| Formula | Symmetry | Functional | Result | expt. |
|---|---|---|---|---|
| Nb2LiSe4 | R-3m, no. 166 | r2SCAN+rVV10 | ΔEf -1.15 eV atom⁻¹ | - |
| Bi2GeTe4 | R-3m, no. 166 | HSE06+D3 | calculated E_gap 0.69 eV | band gap = 0.19 eV (trigonal) |